crystal; symmetry; method; net spin moment [μ_B/atom]
MS2-lithium monoboride; -; PBE; 0.00
ordoñezite (zinc antimonate); -; HSE06; 0.00
lead bromide; Fm-3m; optB86b-vdW; 0.00
Rb3BN2; R-3c; r2SCAN; 0.00
TlAg2Ca; Fm-3m; r2SCAN; 0.00
Rb2KO(NO2); I4cm; r²SCAN+rVV10; 0.00
RuYH3; Cmcm; r2SCAN; 0.00
CsAsO3; Pma2; r2SCAN; 0.00